DFT results

formula; case; functional; remark; result
copper (111) surface, bare before adsorption, with 1.5 × 10¹⁴ F atoms/cm² adsorbed; reaction F(g) → F(surface), 0.66 nm² cell; r2SCAN+rVV10; this method missed its lab check; mean reaction energy (from zero up to this coverage) -4.06 eV
partially Cl-substituted Si(110):H (one H per top Si atom, 7.2 H nm⁻² exchanged for Cl); reaction H(surface) + 1/2 Cl2(g) → Cl(surface) + 1/2 H2(g), 1.25 nm² cell; RPBE//r2SCAN+rVV10; r2SCAN+rVV10 missed its lab check on metals; mean reaction energy (from zero up to this coverage) -1.29 eV
aluminum (110) surface, bare before adsorption, with 8.9 × 10¹⁴ N atoms/cm² adsorbed; reaction NH3(g) → N(surface) + 3/2 H2(g), 0.90 nm² cell; r2SCAN+rVV10; "this method missed its lab check; a rebuilt layer, which a real surface needn't reach"; mean reaction energy (from zero up to this coverage) -1.01 eV
(1̄11) surface of monoclinic HfO₂, bare at first, then loaded with 0.8 HCl per nm²; reaction HCl(g) → HCl(surface, split or whole), 1.31 nm² cell; HSE06//r2SCAN+rVV10; not checked against measurements; mean reaction energy (from zero up to this coverage) -1.84 eV
AlN(10-10), with one NH2 on each top Al and one H on each top N, after adsorbing 2.2 HF per nm²; reaction HF(g) → HF(surface, split or whole), 0.93 nm² cell; rev-vdW-DF2//r2SCAN+rVV10; not checked against measurements; "mean reaction energy (from zero up to this coverage) -1.73 eV; mean reaction energy (from 1.1 per nm² up to this coverage) -1.73 eV"